Task: estimate the LAK on r²SCAN geometries result for an O atom (bonded to 2 In and 2 Zn at 1.93 to 2.13 Å) in InGaZnO₄ (amorphous, quench rate = 270 K/ps) (defect-free, quenched sample 7) (remark: such values missed their lab check; a learned potential made the glass).
Answer: quadrupole coupling C_Q of ¹⁷O 2.95 MHz